{"compound": "RhSnS", "space_group": "P21/c", "method": "DFT-LDA", "computed band gap [eV]": 0.22}
{"compound": "Cu9Hg2Ge", "space_group": "No. 123", "method": "HISS", "density of states within about 0.4 eV of the Fermi level [states/eV per atom]": 0.194}